First-principles data

Zr₆C₂N (P3̄1m, No. 162)
functional: r²SCAN
reflectance at 450 nm: 37 %
reflectance at 550 nm: 39 %
reflectance at 633 nm: 46 %
reflectance at 650 nm: 47 %

Y₃Ta₂N₆ (I4/mmm, No. 139)
functional: r²SCAN
reflectance at 450 nm: 30 %
reflectance at 550 nm: 23 %
reflectance at 633 nm: 19 %
reflectance at 650 nm: 19 %

HfCoAl₃ (Pnma, No. 62)
functional: r²SCAN
reflectance at 450 nm: 49 %
reflectance at 550 nm: 44 %
reflectance at 633 nm: 49 %
reflectance at 650 nm: 50 %

B2 ScMg
functional: r²SCAN
reflectance at 450 nm: 55 %
reflectance at 550 nm: 58 %
reflectance at 633 nm: 55 %
reflectance at 650 nm: 55 %

CaLaNi₄ (F4̄3m, No. 216)
functional: r²SCAN
reflectance at 450 nm: 53 %
reflectance at 550 nm: 51 %
reflectance at 633 nm: 56 %
reflectance at 650 nm: 57 %

B2 ScZn (Pm-3m)
functional: r²SCAN
reflectance at 450 nm: 46 %
reflectance at 550 nm: 48 %
reflectance at 633 nm: 50 %
reflectance at 650 nm: 50 %

Cu₂RhGa (F4̄3m, No. 216)
functional: r²SCAN
reflectance at 450 nm: 48 %
reflectance at 550 nm: 56 %
reflectance at 633 nm: 62 %
reflectance at 650 nm: 63 %

Ti₂Pt₉Cu (P4/mmm, No. 123)
functional: r²SCAN
reflectance at 450 nm: 66 %
reflectance at 550 nm: 65 %
reflectance at 633 nm: 64 %
reflectance at 650 nm: 64 %

Ni₄Zn₅ (I4/mmm, No. 139)
functional: r²SCAN
reflectance at 450 nm: 44 %
reflectance at 550 nm: 52 %
reflectance at 633 nm: 56 %
reflectance at 650 nm: 57 %

Sr2In3Ge (Cm)
functional: r²SCAN
reflectance at 450 nm: 57 %
reflectance at 550 nm: 58 %
reflectance at 633 nm: 54 %
reflectance at 650 nm: 52 %

La₂Zn₂In₃ (Cmcm, No. 63)
functional: r²SCAN
reflectance at 450 nm: 58 %
reflectance at 550 nm: 59 %
reflectance at 633 nm: 60 %
reflectance at 650 nm: 59 %

Ba2RhPtSn4 (Amm2)
functional: r²SCAN
reflectance at 450 nm: 41 %
reflectance at 550 nm: 40 %
reflectance at 633 nm: 40 %
reflectance at 650 nm: 40 %